Compound; Space group; System; Functional; Remark; Result
Co3Pd2Ni3; P3m1; -; EAM (force field); -; lowest ω_opt(Γ) (< 0 if imaginary) 41.29 1/cm
ScZrFeGe2; C2/m; -; MACE-MPA-0 (machine-learned potential); -; lowest ω_opt(Γ) (< 0 if imaginary) 87.21 1/cm
Ta2Mn3Au; P6_3/mmc; -; r²SCAN; -; lowest ω_opt(Γ) (< 0 if imaginary) 57.05 1/cm
Co4PtNi3; C2/m; -; MACE-MPA-0 (machine-learned potential); -; lowest ω_opt(Γ) (< 0 if imaginary) 80.23 1/cm
Cr3Mo5; Im-3m; -; GGA-PBEsol; -; lowest ω_opt(Γ) (< 0 if imaginary) 135.6 1/cm
VPtGa; P6_3/mmc; -; PET-OMat-S (machine-learned potential); not the ground state; lowest ω_opt(Γ) (< 0 if imaginary) 66.93 1/cm
VSi4C5; R3m; -; MACE-MPA-0 (machine-learned potential); -; lowest ω_opt(Γ) (< 0 if imaginary) 111.1 1/cm
CoPt2Al2; Imm2; -; PET-OMat-S (machine-learned potential); -; lowest ω_opt(Γ) (< 0 if imaginary) 73.02 1/cm
Fe2PdB2; P4/mbm; -; GGA-PBEsol; -; lowest ω_opt(Γ) (< 0 if imaginary) 34.39 1/cm
GdCuO2; R-3m; -; SevenNet-l3i5 (machine-learned potential); -; lowest ω_opt(Γ) (< 0 if imaginary) 108.8 1/cm
TaV2Cr4Mo; Pmmm; -; MACE-MPA-0 (machine-learned potential); -; lowest ω_opt(Γ) (< 0 if imaginary) 120.3 1/cm
MgRh2CoC; P4/mmm; -; SevenNet-l3i5 (machine-learned potential); -; lowest ω_opt(Γ) (< 0 if imaginary) 103.4 1/cm
B3Al3As2Sb4; P3m1; -; GGA-PBEsol; -; lowest ω_opt(Γ) (< 0 if imaginary) 29.06 1/cm
Cu2RhBr6; R-3; -; rVV10; -; lowest ω_opt(Γ) (< 0 if imaginary) 40.24 1/cm
KIrS2; R-3m; -; GGA-PBEsol; -; "lowest ω_opt(Γ) (< 0 if imaginary) 109.7 1/cm; direction-averaged optical dielectric constant 9.143; isotropically averaged refractive index n(λ → ∞) 3.024"
Zr2Sn; I4/mmm; -; PET-MAD-S 1.6 (machine-learned potential); -; lowest ω_opt(Γ) (< 0 if imaginary) 77.37 1/cm
C6H4N2Se; P2_1/c; at a pressure of 3 GPa; rVV10; -; lowest ω_opt(Γ) (< 0 if imaginary) 39.68 1/cm
Co2Ag3Cu3; Amm2; -; EAM (force field); -; lowest ω_opt(Γ) (< 0 if imaginary) 75.40 1/cm
TaV2W2Si10; I4/mmm; -; MACE-MPA-0 (machine-learned potential); -; lowest ω_opt(Γ) (< 0 if imaginary) 61.25 1/cm
CoNi3GeSi3; R3; -; GGA-PBEsol; -; lowest ω_opt(Γ) (< 0 if imaginary) 129.4 1/cm
InCr5S8; C2/m; -; MACE-MPA-0 (machine-learned potential); -; lowest ω_opt(Γ) (< 0 if imaginary) -28.59 1/cm
RhCo2Pt2Al5; P4/mmm; -; MACE-MPA-0 (machine-learned potential); -; lowest ω_opt(Γ) (< 0 if imaginary) 44.26 1/cm
Sr2Hg2InGa5; C2; -; PET-OMat-S (machine-learned potential); -; lowest ω_opt(Γ) (< 0 if imaginary) 28.31 1/cm
AuInS2; Pna2_1; -; PET-OMat-S (machine-learned potential); -; lowest ω_opt(Γ) (< 0 if imaginary) 33.59 1/cm